Computed values

PET-MAD-S 1.6 (machine-learned potential) run on MoHfS₃Te (space group P3m1, no. 156) (remark: doubtful: it includes the strain energy of another functional's geometry) finished: energy of formation = -1.1 eV per atom
PBEsol run on InKLi₂Cl₆ (space group R-3, no. 148) finished: energy of formation = -1.7 eV per atom
r2SCAN run on NiPt₂CoFe₂ (space group P4mm, no. 99) finished: energy of formation = -0.2 eV per atom
AM05 run on NiCuCa₂Ge₂ (space group P-4m2, no. 115) finished: energy of formation = -0.5 eV per atom
HSE06 run on NaRb₄H₅ (space group R-3m, no. 166) finished: energy of formation = -0.2 eV per atom
vdW-DF2 run on Ag₂YLiP₂ (space group P-3m1, no. 164) (remark: doubtful: it includes the strain energy of another functional's geometry) finished: energy of formation = -0.6 eV per atom
r2SCAN run on InCuNi₂ (space group I4/mmm, no. 139) finished: energy of formation = -0.1 eV per atom
optB86b-vdW run on AlSc₂O (space group P6₃/mmc, no. 194) finished: energy of formation = -1.8 eV per atom
PET-OMAD-S (machine-learned potential) run on AlSr₂GeP (space group P2₁/m, no. 11) finished: energy of formation = -0.8 eV per atom
LDA run on Pd₂LaMgSi (space group I-4m2, no. 119) finished: energy of formation = -0.7 eV per atom
r2SCAN run on Al₃B₂As₅ (space group Imm2, no. 44) finished: energy of formation = -0.3 eV per atom
PBEsol run on CdZn2SeS2 (space group Cc) finished: energy of formation = -0.7 eV per atom
RPA@r2SCAN run on NiMo (space group Pmma, no. 51) finished: energy of formation = 0.0 eV per atom
PBEsol run on AsTaO₄ (space group I4₁/a, no. 88) finished: energy of formation = -2.0 eV per atom
r2SCAN run on BSi₂Sb (space group I-42d, no. 122) finished: energy of formation = 0.1 eV per atom
r2SCAN+rVV10 run on In₃Sc₂YSe₆ (space group C2/m, no. 12) finished: energy of formation = -1.4 eV per atom